Simulation summary

## YFeNi2Pt2 [No. 38]
r2SCAN results
remark: doubtful: it includes the strain energy of another functional's geometry
mixing enthalpy with respect to P-6m2 YFeNi4 and P-6m2 YFePt4: -131.3 meV/atom